Simulation summary

Pd5Hf (F-43m, cubic)
functional: MACE-MPA-0 (machine-learned potential)
E_f: -0.38 eV atom⁻¹

AgNaBr2 (P4/mmm, tetragonal)
functional: PBEsol
E_f: -1.02 eV atom⁻¹

Zn5Mg2STe6 (R3m, rhombohedral)
functional: PBE
E_f: -0.58 eV atom⁻¹

Fe2SrP4O14 (P-1, triclinic), ferromagnetic
functional: PBEsol
E_f: -2.20 eV atom⁻¹

TiHfY2O7 (Cm, monoclinic)
functional: PBE
E_f: -3.44 eV atom⁻¹

BaO2 (Fm-3m, cubic)
functional: PBE
E_f: -1.11 eV atom⁻¹
measured: BaO2 (I4/mmm): formation enthalpy = -2.175 eV/atom (298 K)

MoZr2HfB8 (Pmmm, orthorhombic)
functional: PBEsol
E_f: -0.90 eV atom⁻¹

Ge2SbInTe5 (P3m1, trigonal)
functional: rVV10
E_f: -0.14 eV atom⁻¹

Al5In3Sb8 (Cm, monoclinic)
functional: optB88-vdW
remark: doubtful: it includes the strain energy of another functional's geometry
E_f: -0.17 eV atom⁻¹

Co2RuSi6 (Immm, orthorhombic)
functional: PBE
remark: doubtful: it includes the strain energy of another functional's geometry
E_f: -0.37 eV atom⁻¹

VTa3S10 (P4mm, tetragonal)
functional: PBEsol
remark: doubtful: it includes the strain energy of another functional's geometry
E_f: -0.44 eV atom⁻¹

CdSnTeSe (C2, monoclinic)
functional: PET-OMAD-S (machine-learned potential)
E_f: -0.35 eV atom⁻¹